Calculated properties

| Formula | Symmetry | System | Functional | Remark | Result |
|---|---|---|---|---|---|
| CaAsH | R3m, rhombohedral | - | DFT (r2SCAN) | - | volume per atom 19.2 Å³ per atom |
| Zr₂PdAuGa₂ | P-6m2, hexagonal | m/n superlattice, m = 1, n = 1 | DFT (r2SCAN) | - | K_0 136 GPa |
| W₃Pb | Pm-3n, cubic | - | WC | - | density of states N(E) averaged over approximately E_F ± 0.4 eV 0.589 states/eV per atom |
| LaAg2Pb2 | I4/mmm | - | SCAN | doubtful: it includes the strain energy of another functional's geometry | ΔH_f -0.34 eV per atom |